orthorhombic ScInTiZnN [No. 47] was studied in DFT-HSE06 (remark: doubtful: it includes the strain energy of another functional's geometry), where its Sc$_{2}$TiZnN–In$_{2}$TiZnN mixing energy (P4/mmm endmembers as reference) equals -55.16 meV per atom.